| Formula | Space group | System | Functional | Remark | Result |
|---|---|---|---|---|---|
| Ca₃Y | Cmmm | P = 8 GPa | GAM | - | V/N 30.7 Å3/atom |
| Cd3ZnS2Te2 | Pmm2 | - | DFT-PBEsol | - | frequency of the lowest Γ-point optical mode (negative values denote imaginary frequencies) 27.45 cm⁻¹ |
| FrRb₂Ag₃Sb₂ | R-3m | - | DFT-PBEsol | - | hole effective mass mh* harmonically averaged over directions 0.569 m_e; G_VRH 10.17 GPa; aggregate Young's modulus Y (VRH) 26.08 GPa; elastic stiffness constant C11 32.56 GPa; elastic stiffness constant C12 12.22 GPa |
| Zr₄Pt₂NiPd | P1 | - | hybrid DFT (HSE06) | - | calculated bandgap energy 0.00 eV |
| GaInCr₂O₈ | P-3m1 | - | DFT-PBEsol | - | formation energy per atom -1.70 eV/atom |
| Ru₂As₂TeSe | P-1 | P = 2 GPa | hybrid DFT (HSE06) | - | lattice parameter a 6.161 Å; b-axis lattice constant 6.179 Å; c-axis length 6.242 Å; crystallographic density Dx 8.497 g/cc; mean NN distance 2.447 Å; shortest center-to-vertex distance in the Ru coordination polyhedron 2.376 Å |
| Pb2LaNbO6 | C2/m | - | DFT (r2SCAN) | - | V/N 15.6 Å3/atom |
| CsCaSbCl₆ | P312 | - | DFT (LDA) | doubtful: it relaxed to a cell whose proportions differ from the given one's by over 8% | hole effective mass mh* harmonically averaged over directions 1.768 m_e |
| LaCoSn₆ | P4/mmm | P = 0.5 GPa | DFT (r2SCAN) | - | V/N 26.1 Å3/atom |
| TiCo | P4/mmm | same cell size and shape as TiIr | PBEsol+DMFT | - | long-time d-shell moment in the paramagnet (maximum over sites) 0.396 μB; max. d-shell μ_inst 1.638 μB; mass enhancement factor 1.532 |
| Ti₃Pd₂PtGe₂Si | Amm2 | +2% [001] uniaxial strain | DFT-PBEsol | - | calculated bandgap energy 0.00 eV |
| Ti₃Rh₄Ni | P4/mmm | - | DFT (r2SCAN) | - | calculated bandgap energy 0.00 eV |
| Pb2AlNbO6 | Fm-3m | on the lattice of Ba2AlNbO6 | vdW-DF2 | doubtful | hole effective mass mh* harmonically averaged over directions 0.812 m_e |
| α-AgGaO₂ | R-3m | - | MS2 | doubtful | hole effective mass mh* harmonically averaged over directions 0.633 m_e |
| VPd7 | I4/mmm | +3% biaxial strain in the (110) plane | GFN1-xTB (tight binding) | - | V/N 15.3 Å3/atom |
| HfAgSiAs | P4/nmm | - | SOGGA | - | calculated bandgap energy 0.00 eV |